Calculated properties

1. the reaction (Cp)* → CHCHCHCHCH* on Si-terminated PtSi(011) (axes b < a < c): harmonic transition-state theory on optB88-vdW//rev-vdW-DF2 (remark: the same calculation in rev-vdW-DF2 missed its lab check on barriers) log10 of the forward rate coefficient in s⁻¹ at 200 °C -3.1, log10 of the forward rate coefficient in s⁻¹ at 300 °C -0.1, log10 of the forward rate coefficient in s⁻¹ at 400 °C 2.0, log₁₀ of the backward rate constant kb (s⁻¹) at 300 °C 0.0
2. hexagonal NbB2 (niobium diboride) (space group P6/mmm), cobalt interstitial: optB86b-vdW on r2SCAN geometries (remark: not checked against measurements; it pushes an atom of B off its site) solution energy of Co relative to bulk Co 4.38 eV
3. InGaZnO4 (space group P2/m), Ag on Ga's site, with its cations ordered, in its lowest form at each charge: r²SCAN (remark: not checked against measurements) acceptor ionization energy (0/−) 0.91 eV, shift per unit pressure of the (0/-1) defect level measured from the valence band edge, ET − EV 8 meV/GPa, rate of change with pressure of EC − ET for the (0/-1) level 11 meV/GPa
4. amorphous SiO2 with 4.1×10¹⁴ OH/cm², reaction O-[C6H15Si]* + Ru(EtCp)2 → O-Ru(EtCp)* + [C6H15Si]EtCp (Ru(EtCp)2 = bis(ethylcyclopentadienyl)ruthenium) at a full inhibitor layer of butyl(dimethylamino)dimethylsilane (bound by SiMe2(nBu)(NMe2) + H* → SiC6H15* + C2H7N; 2.1 per nm²), less one molecule per cell,, surface cell area 1.45 nm², p = 10 Pa: transition-state theory on rev-vdW-DF2//r2SCAN+rVV10 (remark: not checked against measurements; a higher saddle may lie on the way; from a constrained structure, not a true saddle; one patch of a glass that a learned potential made; the slab has a lower form; with estimated vibrations) base-10 logarithm of the per-site net rate in s⁻¹ at 150 °C, assuming no competing reactions -39.3, base-10 logarithm of the per-site net rate in s⁻¹ at 250 °C, assuming no competing reactions -32.2, base-10 logarithm of the per-site net rate in s⁻¹ at 350 °C, assuming no competing reactions -27.4
5. Gd-doped wurtzite Al0.83Sc0.17N with Gd on 12.5% of cation sites, zero pressure, one Al34Sc8Gd6N48 SQS, single-domain state: HSE06 (remark: the same calculation in r2SCAN+rVV10 missed its lab check) piezoelectric coefficient d33 15.9 pm/V, piezoelectric coefficient d31 -6.2 pm/V, piezoelectric coefficient d15 -3.3 pm/V, piezoelectric strain coefficient d33,f of a laterally clamped film, along c 9.25 pm/V
6. amorphous In-Ga-Zn oxide (In:Ga:Zn = 10:1:1), O atom (bonded to 4 In; 3.29 Å from the defect) at an O vacancy holding one H (charge -1; as H on metal; the missing O was bonded to 3 In and 1 Zn; nearest metals In at 1.7 Å, In at 2.0 Å, In at 2.3 Å, In at 3.5 Å and In at 3.9 Å): HSE06 on r2SCAN geometries (remark: such values missed their lab check; a learned potential made the glass; it may ionize in a larger cell; metals trap two of the electrons, and in HSE06 such forms are almost never as stable as charge +1) ¹⁷O QCC (C_Q) -2.57 MHz
7. bare molybdenum(110), reaction [S]* + MoO2Cl2 → Cl* + [S]MoO2Cl* at a full inhibitor layer of hexanethiol (bound by HexSH → C6H13* + S* + ½ H2; 2.6 per nm²), slab cell with a surface area of 1.54 nm²: rev-vdW-DF2//r2SCAN+rVV10 (remark: not checked against measurements; from a constrained structure, not a true saddle) transition-state energy relative to the separated reactants -1.74 eV, activation barrier from the adsorbed state 0.39 eV
8. interstitial H near the interface of amorphous HfO2 on monolayer MoS2, 0.3 Å into the monolayer MoS2 from interface 1, bonded to 1 O at charge +1, bonded to 1 Hf at charge -1: HSE06+D3(BJ) (remark: one site in one model) total spin magnetization in charge state 0 1 μ_B, minimum bond length at the H atom (H–S bond), charge state 0 1.376 Å, IAO charge of the H atom, charge state 0 0.10 e, largest local magnetic moment by Hirshfeld analysis, on Mo, charge state 0 0.65 μ_B
9. a-In–Ga–Zn–O with cation ratio In:Ga:Zn = 1:3:2, O atom (bonded to 2 Ga and 1 Zn; 3.84 Å from the defect) at interstitial H (charge -1; as H on metal; nearest metals In at 1.8 Å, Zn at 2.0 Å, In at 2.8 Å, Ga at 2.9 Å and Zn at 3.2 Å): r²SCAN (remark: not checked against measurements; a learned potential made the glass; usually not the lowest form at this charge; without the cell's charged background, about 0.2 eV higher per unit of positive charge; with the core hole its sign may differ) initial-state O 1s core-level binding energy shift relative to the O average in the defect-free film -0.33 eV, O 1s binding energy shift without final-state effects, relative to the same atom in the absence of the defect 0.02 eV
10. polar orthorhombic (Pca21) ZrO2 with Si on 3.12% of the cation sites and uncompensated vacancies on 1.56% of the O sites, stress-free, one quasi-random Zr31SiO63 cell: PBEsol (remark: not checked against measurements) Hill-averaged bulk modulus 202 GPa, arithmetic mean of the Voigt and Reuss shear moduli 97 GPa
11. vacant O site in a stack of non-crystalline Al2O3 between TaN(001) contacts with 4.8×10¹⁴ more O atoms per cm², distance to the outermost electrode plane 9.5 Å, interface 1, in am-Al2O3, coordination 2 Al, sheet density 8.0×10¹³ cm⁻²: HSE06 (remark: one site in one model; includes a wider rearrangement of the stack; not checked against measurements) ΔEf at the gate-electrode Fermi level, O2 molecules as reference 5.79 eV, O scavenging energy, site to electrode interstitial (negative if favorable) 5.32 eV, E(O moved to nearer interface) − E(O at this site) 3.42 eV
12. process H2O2 + GeH3(OH) → H2O + GeH3(OOH) in the aqueous phase, 1 M in pure H2O, no dissociation, no explicit solvent waters: LC-ωPBE-D3(BJ)/SMD//B3LYP-D4 (remark: checked against only a few measurements) reaction Gibbs energy ΔrG at 25 °C 9.0 kJ mol⁻¹
13. reaction IrH(PF3)4(g) + 5/2 (CH3)2NNH2(g) → Ir(s) + 2 HN(CH3)2(g) + 4 PF3(g) + HCN(g) + 2 NH3(g): ωB97M(2) with measured sublimation enthalpies (remark: the same calculation in ωB97M-V missed its lab check) ΔHr at 298 K 1.06 eV
14. h-boron nitride (space group P63/mmc), niobium substitutional on boron: DD-RSH-CAM FWHM at 300 K of the luminescence from hole capture by a centre of charge 0 0.59 eV
15. bare ruthenium(0001), reaction Hf(NMe2)4 → C8H23HfN4* + H* (by C-H scission; Hf(NMe2)4 = tetrakis(dimethylamido)hafnium) at a full inhibitor layer of trichloro(propyl)silane (bound by Si(nPr)Cl3 → SiC3H7Cl* + 2 Cl*; 1.3 per nm²), less one molecule per cell,, surface cell area 1.57 nm², p = 10 Pa: transition-state theory on rev-vdW-DF2//r2SCAN+rVV10 (remark: not checked against measurements; the inhibitors move aside, over an unknown barrier; with estimated vibrations) Arrhenius activation energy referenced to the adsorbed state at 250 °C 0.44 eV, base-10 logarithm of the unimolecular rate constant from the adsorbed state in s⁻¹ at 250 °C 8.9, base-10 logarithm of the reverse rate coefficient in s⁻¹ at 250 °C 4.6, base-10 logarithm of the reactive sticking coefficient, 250 °C 0.0
16. gas-phase reaction Hf(NEtMe)4 + HF → HfF(NEtMe)3 + HNEtMe: PBE0-D3(BJ) (remark: not checked against measurements) reaction enthalpy at 298 K -121.1 kJ mol⁻¹, reaction entropy at 298 K and 1 bar 31 J/(mol K)